{"formula": "LiSr2Fe2N3", "sg": "C2/c", "xc": "r²SCAN", "net moment [μB per atom]": 0.00}
{"formula": "LiNiSnO4", "sg": "Imma", "xc": "r²SCAN+U", "net moment [μB per atom]": 0.14}
{"formula": "Na3AlCr2S6", "sg": "C2/m", "xc": "r²SCAN", "net moment [μB per atom]": 0.50}
{"formula": "MnPtCuGa", "sg": "F-43m", "xc": "r²SCAN", "net moment [μB per atom]": 0.97}
{"formula": "Rb2Mg3NpF12", "sg": "R-3m", "xc": "r²SCAN", "net moment [μB per atom]": 0.17}
{"formula": "Ti2FeIr2AuAl2", "sg": "P-4m2", "xc": "r²SCAN", "net moment [μB per atom]": 0.00}
{"formula": "Ti5Ta4Nb2", "sg": "P-1", "xc": "r²SCAN", "net moment [μB per atom]": 0.06}
{"formula": "V4AuC2S", "sg": "P-6m2", "xc": "r²SCAN", "net moment [μB per atom]": 0.00}
{"formula": "Ti4Mn3Ir", "sg": "Pmmm", "xc": "r²SCAN", "net moment [μB per atom]": 0.19}
{"formula": "cesium nickel bromide", "sg": "P63/mmc", "xc": "r²SCAN+U+rVV10", "net moment [μB per atom]": 0.00}
{"formula": "copper(II) hexafluorotitanate", "sg": "P-1", "xc": "r²SCAN", "net moment [μB per atom]": 0.00}
{"formula": "CsFeCrCl6", "sg": "C2", "xc": "r²SCAN+U+rVV10", "net moment [μB per atom]": 0.00}
{"formula": "Ti5VN6", "sg": "C2/m", "xc": "r²SCAN", "net moment [μB per atom]": 0.00}
{"formula": "GaVF3", "sg": "Pm-3m", "xc": "r²SCAN+U", "net moment [μB per atom]": 0.00}
{"formula": "Mn6GaSnC2", "sg": "P4/mmm", "xc": "r²SCAN", "net moment [μB per atom]": 0.00}
{"formula": "C12H25Cl3CuN4", "sg": "R3", "xc": "r²SCAN+rVV10", "net moment [μB per atom]": 0.02}